Task: estimate the PBEsol result for BaSrTi2O6 (Pmm2) (+1.5% uniaxial strain along [100]).
Answer: d_max from Ba to its first coordination shell 2.863 Å and average lateral strain -0.464 %

Q: What does PBE give for orthorhombic TiBaO₃ ((010) in-plane biaxial strain of -4.5%)?
A: The d_max from Ba to its first coordination shell is 2.972 Å and the strain perpendicular to the (010) plane is 2.246 %.

Task: estimate the PBEsol result for orthorhombic Sn₃Ba₂ (Immm) ((010) in-plane biaxial strain of -0.8%).
Answer: d_max from Ba to its first coordination shell 4.261 Å and strain perpendicular to the (010) plane 0.687 %